{"compound": "Ir2Cu3Al3 (11-20) surface", "space_group": "#156", "system": "8.3 Å film", "method": "hybrid DFT (HSE06)", "WF [eV]": 4.61}
{"compound": "L12 Fe3Ga", "method": "LAK", "density of states within about 0.4 eV of the Fermi energy [states/eV per atom]": 0.504, "spin polarisation in the vicinity of the Fermi level [%]": -39.31, "maximum atom-resolved spin moment [μ_B]": 2.683, "measured": "Fe3Ga (Fm-3m): ordered moment = 2.18 μB (for Fe, 298 K, site D)"}
{"compound": "Zr2Pd2InSb", "space_group": "I-42d", "method": "hybrid DFT (HSE06)", "a-axis lattice constant [Å]": 6.330, "unit-cell edge length c [Å]": 12.72, "mass per unit volume [g cm⁻³]": 8.234, "mean distance to the closest neighbouring atom [Å]": 2.735, "mean separation ⟨d⟩ between antimony and its 4 closest neighbors [Å]": 2.718}
{"compound": "CdInAlSe4", "space_group": "#82", "system": "P-for-Se substitution, 1 in 20", "method": "DFT (r2SCAN)", "total spin moment m_s of the cell [μ_B]": 1, "maximum atom-resolved spin moment [μ_B]": 0.475}
{"compound": "AgTlO2 (11-20) surface", "space_group": "#166", "system": "5.1 Å film", "method": "hybrid DFT (HSE06)", "calculated lowest direct bandgap [eV]": 1.392}
{"compound": "Ni2AgIn", "space_group": "#164", "method": "DFT (PBEsol)", "B_0 [GPa]": 124}
{"compound": "ordered RuGe0.5Si0.5", "space_group": "#225", "method": "DFT (PBEsol)", "single-crystal elastic constant C44 [GPa]": 71.15, "Poisson's ratio (Hill)": 0.325, "longitudinal wave speed c_L in a polycrystal [km s⁻¹]": 6.357, "shear sound speed (polycrystalline) [km s⁻¹]": 3.237, "θ_D^el [K]": 460.2}
{"compound": "Sc6Si2C (111) surface", "space_group": "#225", "system": "5.0 Å film", "method": "DFT (r2SCAN)", "surface energy [J m⁻²]": 1.27}